Ag2AlBO4 (space group I-4); MACE-MPA-0 (machine-learned potential); lowest ω_opt(Γ) (< 0 if imaginary): 70.54 cm^-1
V6WO12 (space group R-3); PET-OMat-S (machine-learned potential); lowest ω_opt(Γ) (< 0 if imaginary): 134.7 cm^-1
Hf2MoZn2 (space group Cmmm); GGA-PBEsol; lowest ω_opt(Γ) (< 0 if imaginary): 24.36 cm^-1
ZrPd6Au2 (space group C2/m); GGA-PBEsol; lowest ω_opt(Γ) (< 0 if imaginary): 73.66 cm^-1
HfTi3Bi2P2 (space group P3m1); MACE-MPA-0 (machine-learned potential); lowest ω_opt(Γ) (< 0 if imaginary): 63.25 cm^-1
Co3Ni (space group I4/mmm); SevenNet-l3i5 (machine-learned potential); lowest ω_opt(Γ) (< 0 if imaginary): 156.0 cm^-1
ScHfRuCo (space group F-43m); GGA-PBEsol; lowest ω_opt(Γ) (< 0 if imaginary): 161.2 cm^-1
HgN2 (space group C2/m); GGA-PBEsol; lowest ω_opt(Γ) (< 0 if imaginary): -25.71 cm^-1
Pd6CuAl2 (space group Fmmm); PET-MAD-S 1.6 (machine-learned potential); lowest ω_opt(Γ) (< 0 if imaginary): 90.32 cm^-1
Nb6WRh (space group I4/mmm); PET-OMAD-S (machine-learned potential); lowest ω_opt(Γ) (< 0 if imaginary): 115.1 cm^-1
LiNbOsSn (space group F-43m); PET-MAD-S 1.6 (machine-learned potential); lowest ω_opt(Γ) (< 0 if imaginary): 162.7 cm^-1
Fe6Ga (space group R-3m); GGA-PBEsol; lowest ω_opt(Γ) (< 0 if imaginary): 153.9 cm^-1
Ti3Cu2Ga (space group P4/mmm); GGA-PBEsol; lowest ω_opt(Γ) (< 0 if imaginary): 104.5 cm^-1
Fe5Sn (space group P-3m1); PET-OMat-S (machine-learned potential); lowest ω_opt(Γ) (< 0 if imaginary): 134.4 cm^-1
La8PdSn2 (space group C2/m); PET-OMat-S (machine-learned potential); lowest ω_opt(Γ) (< 0 if imaginary): 24.51 cm^-1
RuCo2Ni (space group R3m); GGA-PBEsol; lowest ω_opt(Γ) (< 0 if imaginary): 107.8 cm^-1
Ag2PdSnF8 (space group P-1); GGA-PBEsol; lowest ω_opt(Γ) (< 0 if imaginary): 43.77 cm^-1
Zr2Ti2CN3 (space group R3m); PET-OMat-S (machine-learned potential); lowest ω_opt(Γ) (< 0 if imaginary): 115.0 cm^-1
HfIrGe (space group P6_3mc); PET-OMat-S (machine-learned potential); lowest ω_opt(Γ) (< 0 if imaginary): 71.62 cm^-1
Zr2Ni2Sb (space group P4/mbm); MACE-MPA-0 (machine-learned potential); lowest ω_opt(Γ) (< 0 if imaginary): 89.81 cm^-1
Ni7Al (space group I4/mmm); PET-OMat-S (machine-learned potential); lowest ω_opt(Γ) (< 0 if imaginary): 151.2 cm^-1
MgScPtAu (space group F-43m); MACE-MPA-0 (machine-learned potential); lowest ω_opt(Γ) (< 0 if imaginary): 62.56 cm^-1
TiNb3CN3 (space group R3m); GGA-PBEsol; lowest ω_opt(Γ) (< 0 if imaginary): 118.0 cm^-1
Ge5Si (space group P2_1); PET-OMAD-S (machine-learned potential); lowest ω_opt(Γ) (< 0 if imaginary): 34.96 cm^-1
Hf2FePtSb2 (space group I-42d); GGA-PBEsol; lowest ω_opt(Γ) (< 0 if imaginary): 90.87 cm^-1
FeBiO4 (space group I41md); GGA-PBEsol; lowest ω_opt(Γ) (< 0 if imaginary): 91.95 cm^-1
PtTe5 (space group P2/m); SevenNet-l3i5 (machine-learned potential); lowest ω_opt(Γ) (< 0 if imaginary): 10.28 cm^-1
Ni7Cu2 (space group P-31m); EAM (force field); lowest ω_opt(Γ) (< 0 if imaginary): 111.8 cm^-1
Ti4VBi2 (space group I4/mcm); r²SCAN; lowest ω_opt(Γ) (< 0 if imaginary): 66.05 cm^-1
HfTaNb (space group I4mm); GGA-PBEsol; lowest ω_opt(Γ) (< 0 if imaginary): 111.6 cm^-1
InGa3BP5 (space group R3m); GGA-PBEsol; lowest ω_opt(Γ) (< 0 if imaginary): 46.49 cm^-1
InGaSeTe (space group P3m1); PET-MAD-S 1.6+D3(BJ) (machine-learned potential); lowest ω_opt(Γ) (< 0 if imaginary): 42.83 cm^-1